First-principles data

According to r²SCAN+SOC, valence-band holes in CuC₄ONH₇Cl (C2/m) (remark: The holes are so heavy that they may hop rather than move in bands, which the calculation assumes) has a Seebeck coefficient (1e+18 cm⁻³ doping, 600 K) of 774 uV/K, a Seebeck coefficient (1e+19 cm⁻³ doping, 600 K) of 576 uV/K, a Seebeck coefficient (1e+20 cm⁻³ doping, 600 K) of 377 uV/K and a Seebeck coefficient (1e+21 cm⁻³ doping, 600 K) of 168 uV/K. At the DFT-r2SCAN level, beryl (Be₃Al₂Si₆O₁₈) shows an rms displacement of Be along c at 298 K of 0.073 Å, an rms vibrational amplitude of beryllium in a direction perpendicular to c at 298 K of 0.074 Å, an rms displacement of Al along c at 298 K of 0.061 Å, an rms vibrational amplitude of aluminum in a direction perpendicular to c at 298 K of 0.060 Å, an rms displacement of Si along c at 298 K of 0.057 Å and an rms vibrational amplitude of silicon in a direction perpendicular to c at 298 K of 0.054 Å. At the HSE06+SOC level, electron carriers in natisite-type Na₂TiGeO₅ shows a Seebeck coefficient (1e+18 cm⁻³ doping, 900 K) of -831 uV/K, a Seebeck coefficient (1e+19 cm⁻³ doping, 900 K) of -633 uV/K, a Seebeck coefficient (1e+20 cm⁻³ doping, 900 K) of -435 uV/K and a Seebeck coefficient (1e+21 cm⁻³ doping, 900 K) of -238 uV/K. According to DFT-r2SCAN, Lu₂Si₂O₇ (P4₃2₁2) has a shortest Si–O distance of 1.62 Å and a shortest Lu–O distance of 2.16 Å. According to r²SCAN+rVV10, MnNb₂S₆ (C2/m) (at 600 K) has a median mean free path of heat carriers of 39 nm, a median phonon group velocity (heat-carrying modes) of 3.1 km s⁻¹ and a median relaxation time τ of the heat carriers of 11 ps. At the PBEsol+SOC level, Ta₂GaC MAX phase (P6₃/mmc) shows an rms Fermi velocity of 0.54 ×10⁶ m/s, a logarithmic average phonon frequency ω_log of 19 meV, an α²F(ω)/ω-weighted RMS phonon energy of 34 meV, a λ⟨ω²⟩ of 470 meV², a phonon energy ħω where cumulative λ(ω) reaches λ/2 of 18 meV and a high-energy cut-off of the phonon spectrum of 85 meV. At the DFT-r2SCAN level, Mg₂CdS₃ (Fdd2) shows a refractive index for polarisation parallel to the a-axis of 2.062, a nb of 2.061 and a refractive index nc (E ∥ c) of 2.060. According to DFT-r2SCAN, Ca₂Mn₂O₂SeS (Cm) has a vibrational contribution to the free energy at 50 K of 43 meV atom⁻¹, a vibrational contribution to the free energy at 100 K of 41 meV atom⁻¹, a vibrational contribution to the free energy at 200 K of 26 meV atom⁻¹, a vibrational contribution to the free energy at 298 K of 2 meV atom⁻¹, a vibrational contribution to the free energy at 600 K of -113 meV atom⁻¹ and a vibrational contribution to the free energy at 1000 K of -323 meV atom⁻¹.